formula; symmetry; theory; Co²⁺ ⁴A_2 → ⁴T_1(F) transition energy [eV]; E(⁴T_1(P)) of Co²⁺ [eV]
GaMg2CuS4; Pmn2_1; NEVPT2; 0.833; 2.36
NaZnPO4; P21/c; NEVPT2; 0.938; 2.54
Zn2Cd3Se4S; Imm2; NEVPT2; 0.706; 2.27
ZnCd4Se5; R3m; NEVPT2; 0.628; 2.24
Mg2TeSe; R3m; NEVPT2; 0.721; 2.28
CdHgAsCl; Pmma; NEVPT2; 0.677; 2.26